DFT results

Calculations on RuO₃ [R3̄c, No. 167] with r2SCAN meta-GGA yield a formation energy from the elements of -0.77 eV per atom.
Calculations on ReSr₂O₄ [I4/m, No. 87] with HSE06 hybrid DFT yield a formation energy from the elements of -2.35 eV per atom.
Calculations on cubic BN with DFT (PBEsol) yield a formation energy from the elements of -1.35 eV per atom. Experiment gives BN (F-43m) a formation enthalpy of -266.8 kJ/mol (cubic (c-BN), 298 K, fluorine combustion calorimetry).
With r2SCAN meta-GGA, we obtain for AuMnSi₂ [P4/nmm, No. 129] a formation energy from the elements of -0.13 eV per atom.
With r2SCAN+rVV10, we obtain for IrBiO₃ [P3m1, No. 156] (spin polarisation off) a formation energy from the elements of -0.99 eV per atom.
With r2SCAN+U, we obtain for Ga2Mo4O9 [P-3] a formation energy from the elements of -1.99 eV per atom.
With r2SCAN+rVV10, we obtain for NiScAlS4 [Cc] a formation energy from the elements of -1.31 eV per atom.
Calculations on NpNaKO₃ [P1̄, No. 2] with r2SCAN meta-GGA yield a formation energy from the elements of -2.65 eV per atom.
Calculations on AlRuNaH₆ [F4̄3m, No. 216] with r2SCAN meta-GGA yield a formation energy from the elements of -0.06 eV per atom.
Calculations on RuTi₂O₇ [P2₁/c, No. 14] with r2SCAN+rVV10 yield a formation energy from the elements of -2.31 eV per atom.
With r2SCAN meta-GGA, we obtain for Sr₂GeO₃ [P1̄, No. 2] a formation energy from the elements of -2.39 eV per atom.
Calculations on Ga₂MgGeO₆ [P2/c, No. 13] with r2SCAN meta-GGA yield a formation energy from the elements of -2.22 eV per atom.
Calculations on TiK₂Rb₂SiF₁₂ [P3̄m1, No. 164] with r2SCAN meta-GGA yield a formation energy from the elements of -3.47 eV per atom.
Calculations on Ru₂FeCuO₆ [C2/m, No. 12] with r2SCAN+U yield a formation energy from the elements of -1.24 eV per atom.
With r2SCAN+rVV10, we obtain for ZrSnSiO6 [C2/m] a formation energy from the elements of -2.90 eV per atom.
With r2SCAN+rVV10, we obtain for ScRbO₂ [R3̄m, No. 166] a formation energy from the elements of -3.01 eV per atom.
Calculations on tetragonal Fe₂CuO₄ [I4₁/amd, No. 141] with HSE06 hybrid DFT yield a formation energy from the elements of -1.38 eV per atom. Experimentally, Fe2CuO4 (α) has a formation enthalpy of -967.97 kJ/mol (298 K).
Calculations on GeSbTe3 [R3m] with vdW-DF-cx yield a formation energy from the elements of -0.08 eV per atom.
With r2SCAN meta-GGA, we obtain for Y₇B [C2/m, No. 12] a formation energy from the elements of -0.10 eV per atom.
With r2SCAN+rVV10, we obtain for RhTaMoO7 [P21212] a formation energy from the elements of -2.18 eV per atom.
With r2SCAN meta-GGA, we obtain for Ca₃As₂ [Cmcm, No. 63] a formation energy from the elements of -1.32 eV per atom.
With r2SCAN meta-GGA, we obtain for Mn₂LiGe [Fm3̄m, No. 225] a formation energy from the elements of -0.17 eV per atom.
With r2SCAN meta-GGA, we obtain for Ti3MnFe2N [Fd-3m] a formation energy from the elements of -0.68 eV per atom.
Calculations on MnSi₂B₂O₈ [P3̄, No. 147] with r2SCAN+U yield a formation energy from the elements of -2.78 eV per atom.
With r2SCAN meta-GGA, we obtain for GaAu₂ [Pnma, No. 62] a formation energy from the elements of -0.18 eV per atom.
With r2SCAN+D4, we obtain for CdSb4S4 [P-3m1] a formation energy from the elements of -0.28 eV per atom.
Calculations on orthorhombic NiTiSi [Pnma, No. 62] with r2SCAN meta-GGA yield a formation energy from the elements of -0.87 eV per atom.
Calculations on AuGeSb [P2₁3, No. 198] with r2SCAN+D4 yield a formation energy from the elements of 0.01 eV per atom.
With r2SCAN meta-GGA, we obtain for La2PrScSe6 [P21/c] (no spin) a formation energy from the elements of -2.18 eV per atom.
Calculations on HgSe2S4 [C2] with r2SCAN meta-GGA yield a formation energy from the elements of -0.02 eV per atom.
Calculations on Ru₃ScGe [P2₁/m, No. 11] with r2SCAN meta-GGA yield a formation energy from the elements of -0.40 eV per atom.
With r2SCAN meta-GGA, we obtain for Rh2CoGa [Fm-3m] a formation energy from the elements of -0.37 eV per atom.